C15H22AlNO [P-1]
functional: r²SCAN+rVV10
electron effective mass m*: 2.50 m0

PI3 [P63]
functional: r²SCAN+rVV10
electron effective mass m*: 1.30 m0

Tl3LaNp2S6 [C2/m, monoclinic]
functional: r²SCAN+rVV10
electron effective mass m*: 2.00 m0

Rb2LiLuCl6 [Fm-3m]
functional: r²SCAN+rVV10
electron effective mass m*: 1.50 m0